Simulation summary

Fe₃Ga₅O₁₂ (space group #146) by r²SCAN -> bulk modulus K 226 GPa
Sc2O2Te (space group P63/mmc) by r2SCAN+rVV10 -> bulk modulus K 122 GPa
CuMgMo2N3 (space group P3m1) by r²SCAN -> formation energy per atom -0.7 eV atom⁻¹
CoRuWTe₆ (space group #2) by r2SCAN+rVV10 (remark: the magnetic order is undecided) -> maximum on-site magnetic moment 1.26 μB, saturation magnetization 0.05 T, absolute DOS spin polarization at EF 61 %, E(lowest non-FM order) − E(FM) 0.0 meV per magnetic atom
Zn2In2Se5 (space group Pc) by r2SCAN+rVV10 -> net spin moment 0.0 μB per atom
Be23Si3P14 (space group Pm) by r²SCAN -> formation energy per atom -0.2 eV atom⁻¹
LaPt (space group #63) by the RPA on formation and cohesion (on r2SCAN's orbitals) -> RPA energy of formation ΔEf -1.12 eV atom⁻¹; vs measured: formation enthalpy -1.03 eV/atom (298 K, high temperature calorimetry)
Ba₂CuO₃ (space group #71) by r2SCAN+U, by a search for non-collinear orders -> net magnetisation with non-collinear spins allowed 0.00 μB per formula unit
Cu3AlP2 (space group Pna21) by r2SCAN+rVV10 -> net spin moment 0.0 μB per atom
Cu2NiF8 (space group C2) by r2SCAN+U -> net spin moment 0.0 μB per atom
Li₄O₃ (space group #166) by r²SCAN -> calculated lowest direct bandgap 0.98 eV
Sr₂B (space group #194) by r²SCAN -> net spin moment 0.0 μB per atom
HgBeTe₂ (space group #84), (112) slab by r2SCAN+rVV10 -> surface energy γ 0.3 J m⁻²
CaGd₄Y₁₁Ru₄I₂₀ (space group #1) by r²SCAN -> average volume per atom 35 Å³/atom
Ni₂Pd₃Cu (space group #123) by PBEsol+DMFT at 600 K with a fixed double counting -> magnetic-ion character at the poorer band edge in DMFT, set to 0 if gapless or if a wide band determines the gap 0.00 %
Al9P (space group Pm), no spin by r²SCAN -> formation energy per atom -0.1 eV atom⁻¹
FeRhAl2 (space group Pmmn), (014) surface by r²SCAN -> workfunction 4.6 eV
Pb₂PoS (space group #166), start: HSE06 by G0W0@HSE06 with spin-orbit coupling -> class margin from G₀W₀ quasiparticle energies 0.33 eV, E_inv (G0W0, negative for inverted bands) -0.36 eV, persistent inversion energy in the single-shot GW approximation -0.33 eV
MnCo₈Ir₃B₄ (space group #6) by r²SCAN -> maximum on-site magnetic moment 3.28 μB, saturation magnetization 1.16 T, absolute DOS spin polarization at EF 49 %, E(lowest non-FM order) − E(FM) 26 meV per magnetic atom
MgGa₂GeO₆ (space group #146) by r²SCAN -> formation energy per atom -2.2 eV atom⁻¹
Co₃Al (space group #123) by r²SCAN -> magnetization μ_0M (r2SCAN) 1.24 T
Ba3P2F4 (space group C2221) by r²SCAN -> formation energy per atom -3.1 eV atom⁻¹
Ag₂ScAlO₄ (space group #10) by r²SCAN -> density ρ 5.91 g/cm³, ΔE vs. competing phases 48 meV/atom, cohesive energy Ec 5.38 eV atom⁻¹
Cu₃WSe₅ (space group #2) by r2SCAN+rVV10 -> average volume per atom 20 Å³/atom
Mn2GeSi (space group P21) by r²SCAN -> shear modulus μ 91 GPa, Young modulus 226 GPa
HfTa₂C₂ (space group #166), (011̄5) slab by r²SCAN -> workfunction 4.1 eV
LiMg₃Co₄Mn₈S₁₆ (space group #115) by r²SCAN -> average volume per atom 21 Å³/atom
CoAl₂Si (space group #33) by r²SCAN -> average volume per atom 13 Å³/atom
Mn₂Co₃ (space group #166), (112̄0) slab by r²SCAN -> surface energy γ 2.3 J m⁻²
Th₅Co₂Pd₁₃ (space group #12), (111̄) slab, spin-unpolarized by r²SCAN -> surface energy γ 1.5 J m⁻²
antiperovskite Mg₃SbN by r2SCAN+rVV10 -> average volume per atom 16 Å³/atom
Os3TaO8 (space group Immm) by r²SCAN -> net spin moment 0.0 μB per atom